formula & space group & system & functional & average distance from each atom to its closest neighbor [angstrom] & z$_{max}$ − z$_{min}$ of the slab's atomic positions [angstrom] & closest atom–atom distance [angstrom] \\
\hline
Ni$_5$Zn$_2$As & I4/mmm & (100) surface plane, film 3.6 angstroms in thickness & r²SCAN & 2.378 & 2.213 & 2.345 \\